B1WC predicts that ordered Cs2SnBr0.5Cl1.5I2 (space group No. 12) (remark: doubtful: it includes the strain energy of another functional's geometry) has a mixing enthalpy with respect to I4/mmm Cs2SnCl2I2 and I4/mmm Cs2SnBr2I2 of 0.762 meV/atom.
DFT-LDA gives ordered Cs2SnBr1.5Cl0.5I2 (space group No. 12) a mixing enthalpy with respect to I4/mmm Cs2SnCl2I2 and I4/mmm Cs2SnBr2I2 of 1.096 meV/atom.
r2SCAN meta-GGA predicts that SnCs2BrClI2 (space group No. 12) has a mixing enthalpy with respect to I4/mmm Cs2SnCl2I2 and I4/mmm Cs2SnBr2I2 of 1.779 meV/atom.